Within r²SCAN, the Sr2La2MgTi3O12(11-2) surface [No. 1] is found to have a specific surface energy of 1.26 J m⁻².